DFT results

| formula | space group | method | net magnetic moment μ [Bohr magnetons per atom] |
|---|---|---|---|
| TlMnTc2O8 | C2/m | r2SCAN meta-GGA | 0.33 |